monoclinic SnTiO3(011) surface in P2_1/m, Sn termination above O; r2SCAN+rVV10; tensile surface stress averaged over directions: 0.9 N/m
calcite-type InBO3, magnesium at the indium position; r2SCAN with HSE06 band edges (remark: further charges may be stable); zero phonon line (electron capture at charge 0): 3.48 eV; relaxation energy (electron capture at charge 0): 1.17 eV; mean phonon energy (electron capture at charge 0): 88 meV; lower bound on the Huang Rhys factor (electron capture at charge 0): 13.2; classical barrier to nonradiative capture (electron capture at charge 0): 1.14 eV; emission peak if radiative (electron capture at charge 0): 2.31 eV
tetragonal MgAgAsO4 in I-4, silver vacancy; r2SCAN with HSE06 band edges (remark: further charges may be stable); unpaired electrons (charge 0): 1; unpaired electrons (charge -1): 0.00
monoclinic Bi2Sr2O2S3 in C2/m, fluorine at the oxygen position; r2SCAN with HSE06 band edges; transition level above valence band (+1/0): 1.56 eV; transition level below conduction band (+1/0): 0.52 eV
tetragonal In2CuPS2(001) surface in I-4m2, half a plane of Cu termination above S; DFT (r2SCAN); surface energy: 0.29 J/m²
alpha-Al2O3, arsenic at the aluminum position; hybrid DFT (HSE06); transition level above valence band (+2/0): 3.67 eV; transition level below conduction band (+2/0): 4.42 eV; transition level above valence band (0/-1): 6.08 eV; transition level below conduction band (0/-1): 2.01 eV; transition level above valence band (-1/-2): 6.47 eV; transition level below conduction band (-1/-2): 1.62 eV
Heusler InAg2Y, Ag–In exchange defect, charge: 0; DFT (r2SCAN); energy to exchange two nearby atoms: 0.81 eV
half-Heusler BiCuMg(110) surface, BiCuMg termination above BiCuMg; DFT (r2SCAN); surface energy: 0.69 J/m²
BaGe2As2 in P42mc, S on As's site; hybrid DFT (HSE06); transition level above valence band (+1/0): 0.69 eV; transition level below conduction band (+1/0): 0.01 eV
Sr3IrO6 in R-3, (11-20) surface, ending in SrO (out of SrO2) over SrO2, 2 O, 2 Ir, 2 O, SrO2, SrO2 and 2 Sr, from the bulk band edges; DFT (r2SCAN); ionization energy: 4.25 eV
MgTiZn2 in P4/mmm, (111) surface, ending in MgTiZn2 over MgTiZn2; DFT (r2SCAN); surface energy: 1.37 J/m²
1T-SiTe2(0001) surface in P-3m1, Te termination above Si; r2SCAN+rVV10; work function: 5.07 eV
rhombohedral TbLiSe2 in R-3m, bromine at the selenium position; r2SCAN with HSE06 band edges (remark: further charges may be stable; 4f levels left out); transition level above valence band (+1/0): 2.29 eV; transition level below conduction band (+1/0): 0.02 eV
trigonal VGaInF6(11-20) surface in P312, F termination above F, F and InGaV; r2SCAN+U; surface energy: 0.51 J/m²
monoclinic BS2 in P2_1/c, nitrogen at the sulfur position, 4e site, x = 0.24, y = 0.03, z = 0.27, in the growth limit that most favours the defect; r2SCAN+rVV10 with HSE06 band edges; formation energy with Fermi level at valence band top (charge +1): 3.31 eV; formation energy with Fermi level at valence band top (charge 0): 2.61 eV; formation energy with Fermi level at valence band top (charge -1): 3.83 eV
monoclinic MoCaSr2O6 in P2_1/c, self-trapped hole (STH); DFT (r2SCAN); trapping energy: 0.89 eV; level above valence band: 2.15 eV; distortion energy: 1.26 eV; hopping barrier: 0.39 eV
trigonal SmLi3Sb2 in P-3m1, antimony vacancy; hybrid DFT (HSE06) (remark: further charges may be stable; 4f levels left out); transition level above valence band (+1/0): 0.07 eV; transition level below conduction band (+1/0): 0.00 eV
triclinic AuSb2F12(001) surface in P-1, F termination above F and SbF; r2SCAN+rVV10; outer atoms move out from slab middle (F): 0.02 Å
tetradymite (Bi2Te2S) in R-3m, Bi vacancy, in the growth that favours it most; r2SCAN+rVV10 with HSE06 band edges; formation energy with Fermi level in mid gap: 1.27 eV
rhombohedral AgBS2 in R3c, hydrogen in an interstitial position; DD-RSH-CAM; transition level above valence band (+1/-1): 1.71 eV; transition level below conduction band (+1/-1): 2.15 eV
monoclinic GaCuTeSe(110) surface in Cc, Se termination above Ga, Se and Ga, from the bulk band edges; r2SCAN+rVV10; electron affinity: 4.47 eV
monoclinic ScCoSm2O6 in P2_1/c; r2SCAN+U; volume: 11.5 Å³ per atom
monoclinic MgCu2SiSe2S2(30-1) surface in C2, CuSeS termination above MgSi; DFT (r2SCAN); filled surface states above valence top: 0.20 eV; empty surface states below conduction bottom: 0.92 eV; tensile surface stress averaged over directions: 0.5 N/m
double perovskite TiZnLa2O6, fluorine at the oxygen position, crystallographic site 4e, x/a = 0.34, y/b = 0.22, z/c = 0.04; r2SCAN with HSE06 band edges (remark: further charges may be stable); zero phonon line (hole capture at charge 0): 3.89 eV; relaxation energy (hole capture at charge 0): 0.88 eV; mean phonon energy (hole capture at charge 0): 69 meV; lower bound on the Huang Rhys factor (hole capture at charge 0): 12.8; classical barrier to nonradiative capture (hole capture at charge 0): 2.58 eV; emission peak if radiative (hole capture at charge 0): 3.01 eV